PBEsol ΔSCF on r2SCAN+rVV10 geometries gives an O atom (in C8H19HfO3; bonded to C and Hf, and to Hf of the surface) of the adsorbed product of the step O-Hf(OtBu)3* + H2O → O-Hf(OH)(OtBu)2* + tBuOH (earlier: Hf(OtBu)4 binds at O-H and loses OtBu as tBuOH) on hydroxylated (-111) surface of monoclinic HfO2 with 2.3 terminal and 2.3 bridging OH groups per nm² (surface coverage 0.76 nm⁻²) (remark: its lab check passed, but had no case like this; the product may have lower forms) an EB(O 1s) (adsorbate-free surface E_vac = 0, calibrated to one experimental line) of 536.80 eV and a ΔBE(O 1s) vs. the substrate peak of 1.45 eV.

HSE06 gives the complex formed by a La-for-Hf substitution and an O vacancy in hafnon (HfSiO4) (charge -2, spin 1/2, about Cs symmetry, nucleus: Hf with 7 O at 2.10 to 2.28 Å, with the most spin) a Voronoi atomic spin population ρ of 0.399 electrons, an integrated s spin density inside the atomic PAW sphere of 0.007 electrons, a p-projected spin magnetization within the atom's PAW sphere of 0.008 electrons and a d-projected spin magnetization within the atom's PAW sphere of 0.301 electrons.

r2SCAN gives Ru substituting for Cu at the coincidence interface of Al-terminated θ-CuAl2(001) with TiN(001) (one impurity atom per 0.72 nm², near-coincidence match of 1:4 surface cells, in-plane rotation 0°, misfit accommodated by straining TiN 0.3% and 0.3%) (remark: not checked against measurements; an idealized interface, with no sites tried inside the TiN) a bulk-to-surface segregation energy (substitutional in CuAl2 to the TiN fracture face, negative when the surface is preferred) of 5.02 eV.

rev-vdW-DF2 predicts that HCOOH(ads) → COOH(ads) + H(ads) on Rh(211) at a Cl precoverage of 5.6 nm⁻² (slab cell with a surface area of 1.07 nm²) (remark: not checked against measurements; the layer rearranges into a higher form than its reference, and a lower one may exist) has a reaction energy relative to isolated adsorbed species, without coadsorbate interactions of -0.09 eV.

r2SCAN + one-dimensional multiphonon theory with HSE06 coupling gives the complex formed by a Sn-for-Si substitution and a Si vacancy in alpha-quartz SiO2 (spin magnetic moments of 0 and 1 μB in charge states 0 and -1, respectively) (remark: a lower electronic state was found; the same atoms are lower as another defect; the carrier changes its orbital on the way; one vibration describes it poorly; from an extrapolated curve; such values missed their lab check badly, and real capture can be far faster) a direct non-radiative multiphonon capture cross-section for electrons at 300 K, defect initially in charge state 0 of 6.8e-17 cm².

RPBE on rescaled r2SCAN geometries predicts that interstitial N in WSi2 [I4/mmm, no. 139] (energetically preferred site, N with 2 Si and 2 W neighbors, NH3 as the N source, H2 released) (remark: not checked against measurements) has a solution energy E_sol excluding zero-point energy of 4.06 eV and a solution energy including r2SCAN zero-point energy of 3.68 eV.

HISS predicts that C on O's site with added H near the interface of amorphous HfO2 on amorphous InGa3Zn2O8 (6.8 Å into the amorphous InGa3Zn2O8 from interface 2) (remark: one site in one model; a metastable level in HSE06; the glass itself may hold the carrier; the passivant doesn't stay bonded at the defect; includes a wider rearrangement of the stack; an unsure charge correction; its depth differs with its charge; the same calculation in HSE06 missed its lab check) has an ε(+7/+5) − E_VBM, a-InGa3Zn2O8 of 3.53 eV.

rev-vdW-DF2 predicts that Nb_4 on clean α-Al2O3(0001) (without surface reaction) (remark: the same calculation in r2SCAN+rVV10 missed its lab check; the flat form isn't level) has an energy difference between heaped or upright and flat-lying structures (former minus latter) of 0.82 eV.

transition-state theory with Eckart tunneling on PW6B95-D3(BJ)//ωB97X-D3(BJ) gives the gas-phase ligand exchange In(CH3)3 + GeH4 → InH(CH3)2 + GeH3CH3 (remark: not checked against measurements) a log₁₀ of the rate coefficient in cm³ molecule⁻¹ s⁻¹ at 100 °C in the high-pressure limit of -33.8, a log₁₀ of the rate coefficient in cm³ molecule⁻¹ s⁻¹ at 200 °C in the high-pressure limit of -29.6, a log₁₀ of the rate coefficient in cm³ molecule⁻¹ s⁻¹ at 300 °C in the high-pressure limit of -26.8 and a log₁₀ of the rate coefficient in cm³ molecule⁻¹ s⁻¹ at 400 °C in the high-pressure limit of -24.8.

PBE0-D3(BJ) on r2SCAN+rVV10 geometries predicts that the reaction Si-O + HCl → Si-Cl + H-O of one molecule with one Si-O bond in amorphous Si4O5N2 (at one 1.63 Å bond picked for a low transition state, with the attacked Si bonded to 3 O and 1 N, and the leaving O to 2 Si at an angle of 131° to the bond) (remark: a learned potential made the glass) has a calculated band gap Eg at Γ of the pristine host (no molecule present) of 5.80 eV and a calculated Γ–Γ gap of the periodic cell at the reactant-complex geometry of 5.81 eV.

r2SCAN ΔSCF on HSE06 geometries predicts that an O atom (bonded to 1 Si at 1.67 Å and 2 Al at 1.76 to 1.79 Å; 3.1 Å from the defect's centre; 2.3 Å into the amorphous Al2SiO5 from the interface at the Ga face (0001) of GaN) at a Ga dangling bond (backed by three N) with added Cl (charge 0; 0.1 Å into the GaN from the interface at the Ga face (0001) of GaN) in a stack of Al2SiO5-on-GaN heterostructure with (0001) substrate orientation (remark: atoms' shifts narrowly missed their lab check; one small model of the interface; includes a wider rearrangement of the stack) has an O 1s binding energy shift with respect to the same atom without the defect of 0.64 eV.

RPBE on r2SCAN+rVV10 geometries predicts that a polar Pca2_1 Hf0.5Zr0.5O2(111) slab between the (0001) faces of two ruthenium electrodes shorted together (6 cation planes thick, ordered alloy, hcp Ru strained to fit the film, abrupt single-domain model, polarization counted from cubic fluorite, with In in place of all the outermost cations and 1/2 O removed for each outermost cation at its top interface, at the bottom electrode) (remark: the same calculation in r2SCAN+rVV10 missed its lab check; includes any change in the interface's bonding) has a Φn(P away from electrode) − Φn(P toward electrode) of -0.10 eV.

LAK on r2SCAN geometries gives a Zn atom (bonded to 4 O; 2.59 Å from the defect) at an O vacancy holding two H (charge +2; as one H on metal and a hydroxyl; the missing O was bonded to 3 In and 1 Zn; nearest metals Zn at 1.8 Å, In at 2.2 Å, In at 2.3 Å, In at 2.8 Å and In at 3.0 Å) in amorphous In-Zn oxide (In:Zn = 1:1) (remark: such values missed their lab check; a learned potential made the glass) a ⁶⁷Zn quadrupole coupling constant (C_Q) of 17.3 MHz.

rev-vdW-DF2 gives RuCl4* → RuCl3* + Cl* on the Al-terminated RuAl(100) surface with 2.8 CH3CH(CH2)CH3/nm² preadsorbed (slab cell with a surface area of 1.07 nm²) (remark: this method missed its lab check on clean surfaces' barriers; the layer rearranges into a higher form than its reference, and a lower one may exist) a reaction barrier measured from the adsorbed reactant of 0.55 eV.

r2SCAN predicts that Sn at the (11-24)[1-100] symmetric tilt grain boundary of hcp Ru (replacing Ru at the most open boundary site, coverage of one solute atom per 0.65 nm²) (remark: this method missed its lab check) has a segregation energy relative to a substitutional site in bulk Ru (negative = favorable segregation) of -1.13 eV.

r2SCAN predicts that interstitial H in amorphous In-Ga-Sn-O with an In:Ga:Sn atomic ratio of 4:1:1 (remark: a learned potential made the glass; not checked against measurements) has a site-to-site standard deviation of the minimum single-hop proton migration barrier to another O, q = +1 of 0.33 eV.

harmonic transition-state theory on optB88-vdW//rev-vdW-DF2 gives the reaction Al(N(CH3)2)3* → Al(N(CH3)2)2* + N(CH3)2* on Al-terminated θ-CuAl2(001) precovered with 15.9 Al per nm² (slab cell with a surface area of 1.83 nm²) (remark: the same calculation in rev-vdW-DF2 missed its lab check on clean surfaces' barriers; an adsorbed state may be short-lived; the surface itself rearranges; may be too fast, as any rise to the separated fragments isn't counted) a log10(kf/s⁻¹) at 200 °C of 5.7, a log10(kf/s⁻¹) at 300 °C of 7.0 and a log10(kf/s⁻¹) at 400 °C of 8.0.

ωB97M-V/SMD//B3LYP-D4 predicts that the aqueous cleavage of the Si-O bond of Si(CH2Cl)(CH3)2-OSiH3 (a cluster model of a silylated oxide or low-k film) by HF with H3O⁺ (3 further explicit waters, etchant at 1 mol/L, its parts already together, direct path with no adduct) (remark: this method missed its lab check; the change with temperature is unreliable) has an activation free energy at 80 °C (largest rise from the reactants or any earlier minimum) of 92.1 kJ/mol and a log₁₀(k_TST/s⁻¹) per bond (80 °C, [preassociated etchant] = 1 M) of -0.8.

PBEsol predicts that randomly placed Re atoms on Al sites in Al3Sc [Pm-3m] (2.9 per 100 lattice sites, or 4% of the Al sites) has a root mean square deviation (RMSD) of atomic positions from the lattice sites of 0.06 Å and a maximum principal strain of any cell against the equal-volume ideal crystal, uncertainty up to 2 percentage points of 0.3 %.

DD-r2SCAN gives the complex formed by a P-for-Si substitution and a Si vacancy in zinc-blende SiGe (chemically ordered alloy, total spin moment of 0 μ_B in the +1 charge state and 1 μ_B in the 0 charge state) (remark: the same atoms are lower as another defect; the spin is unsure; a lower electronic state was found; such values missed their lab check) an emission bandwidth at 0 K for electron capture by a center of charge +1 of 0.06 eV.

RPBE on rescaled r2SCAN geometries predicts that a pair of substitutional manganese (replacing cobalt) and interstitial oxygen atoms in Co [Fm-3m, no. 225] (supercell size: 108 sites) (remark: not checked against measurements; the functionals find different magnetic states) has a binding energy Eb in the most energetically favorable arrangement identified (positive values indicate attraction) of 0.221 eV.

LAK ΔSCF on r2SCAN geometries gives an added N atom (bonded to 2 Si at 1.65 Å with an angle of 135°; 4.4 Å into the amorphous SiO2 from the electrode's outer plane) at N on O's site (4.4 Å into the amorphous SiO2 from the electrode's outer plane) in a stack of amorphous SiO2 between Ru(0001) electrodes with 1.1 more O per nm² (remark: atoms' shifts narrowly missed their lab check; one small model of the interface; the oxide's binding energies are probably too high) a N 1s BE (vs. EF, calibrated to one measured line) of 394.32 eV.

RPBE gives interstitial H at the coincidence interface of B20 CoSi(001) with Ti-terminated TiN(111) (one solute atom per 1.15 nm², matched at 6:15 surface cells, rotated by 0°, TiN strained by 1.5% and -2.4%) (remark: the same calculation in r2SCAN missed its lab check; an idealized interface, with no sites tried inside the TiN; the interface was relaxed in a higher electronic state; the conductor would break within itself first) a solute-induced change in the work of separation per solute atom in the Rice-Wang model, solute on the CoSi side after fracture (negative = embrittling) of 0.01 eV.

DD-r2SCAN predicts that interstitial Fe in hexagonal GaN (spin magnetic moments of 5 and 4 μB in charge states +3 and +2, respectively) (remark: such values missed their lab check) has a classical (Franck-Condon) emission energy for radiative electron capture at charge +3 of 2.70 eV and an optical ionization energy (vertical) for hole detrapping from charge +3 of 0.99 eV.

rev-vdW-DF2 gives the reaction Ir(CH2CHCHCH2)(Cp)* → Ir(CH2CHCHCH2)* + (Cp)* on Ir(211) precovered with 7.7 NH per nm² (slab cell with a surface area of 1.82 nm²) (remark: this method missed its lab check on clean surfaces' barriers; any barrier to entering the layer is left out) a TS energy vs. gas-phase reactant of -0.79 eV.

harmonic transition-state theory on rev-vdW-DF2 gives bond scission in adsorbed HCHO yielding HCO* + H* on the Si/Ti-terminated (131) plane of the C54 polymorph of TiSi2 (Miller indices for a < b < c) (remark: this method missed its lab check on barriers) a log10(kf/s⁻¹) at 200 °C of 6.0, a log10(kf/s⁻¹) at 300 °C of 7.2, a log10(kf/s⁻¹) at 400 °C of 8.1, a base-10 logarithm of the per-site reverse rate constant in s⁻¹ at 300 °C and unit coverages of 7.2 and a log10 of the reaction probability per gas-surface collision at 300 °C of 0.0.

r2SCAN ΔSCF on r2SCAN+rVV10 geometries gives an N atom (bonded to 2 C and Sn; one of 3 alike) of intact adsorbed Sn(NMe2)4 on F-terminated Si(100)-(2×1) (one F per dimer atom) (surface coverage 0.85 nm⁻²) (remark: its lab check passed, but had no case like this; at best metastable, as a reacted form is lower) an EB(N 1s) (adsorbate-free surface E_vac = 0, calibrated to one experimental line) of 404.44 eV.

transition-state theory on HSE06-D3(BJ)//r2SCAN+rVV10 with a ωB97M-V cluster correction gives the etch step (*N)3SiF + HF(g) + H2O(g) → (*N)2SiF2 + *NH + H2O(g) (HF breaking the Si-N back bond, with H2O as the proton's relay) on amorphous Si3N4 with 4.3 NH2 and 4.3 NH per nm² (at the Si that starts bonded to F at 1.61, N at 1.74, N at 1.74 and N at 1.75 Å, whose 1.74 Å bond breaks, 1.16 nm² cell) (remark: r2SCAN+rVV10 missed its lab check on barriers; a higher saddle may lie on the way; a lower path may exist; its edge-sharing tetrahedra may be unusually reactive; one patch of a glass that a learned potential made; one site of one small amorphous model; the surface is metastable, as it has a lower form) a decadic logarithm of the barrier-crossing rate constant in s⁻¹ from the adsorbed state at 25 °C of -24.7, a decadic logarithm of the barrier-crossing rate constant in s⁻¹ from the adsorbed state at 250 °C of -8.2 and a decadic logarithm of the barrier-crossing rate constant in s⁻¹ from the adsorbed state at 600 °C of 0.6.

r2SCAN gives an O atom (bonded to 3 In; 3.99 Å from the defect) at interstitial H (charge -1; as a hydroxyl; nearest metals Ga at 2.4 Å, In at 2.7 Å, In at 2.8 Å, Ga at 2.8 Å and In at 3.0 Å) in amorphous ternary oxide containing indium and gallium in a mole ratio of 2 to 1 (remark: such values missed their lab check; a learned potential made the glass; it may ionize in a larger cell; metals trap two of the electrons, and in HSE06 such forms are almost never as stable as charge +1) a nuclear quadrupole coupling constant C_Q of ¹⁷O of -3.44 MHz and an electric field gradient asymmetry parameter of 0.84.

r2SCAN gives RuSi [Pm-3m, no. 221] ((100) equi-biaxial tensile straining with free Poisson relaxation perpendicular to the plane) an initial slope of the equibiaxial stress–strain curve of 610 GPa.

transition-state theory on rev-vdW-DF2 on r2SCAN+rVV10 geometries gives one N2 molecule in vitreous CaMgSi2O6 (remark: not checked against measurements; a learned potential made the glass; uncertain by an order of magnitude or more; a real film may be far more permeable; in some cells a lower path may be missing) a log10 P (P in mol m⁻¹ s⁻¹ Pa⁻¹, dilute gas, 25 °C, median of 5 cells) of -52.0, a log10 P (P in mol m⁻¹ s⁻¹ Pa⁻¹, dilute gas, 200 °C, median of 5 cells) of -38.5, a log10 P (P in mol m⁻¹ s⁻¹ Pa⁻¹, dilute gas, 400 °C, median of 5 cells) of -31.5 and a log10 P (P in mol m⁻¹ s⁻¹ Pa⁻¹, dilute gas, 900 °C, median of 5 cells) of -24.4.

harmonic transition-state theory on r2SCAN+rVV10//rev-vdW-DF2 gives the reaction TiCpNCl3* → TiCpCl3* + N* on N/Ti-terminated TiN(100) (remark: the same calculation in rev-vdW-DF2 missed its lab check on barriers; an adsorbed state has a lower form, perhaps behind a barrier; no saddle was found on the path) a base-10 logarithm of the per-site reverse rate constant in s⁻¹ at 300 °C and unit coverages of 9.8.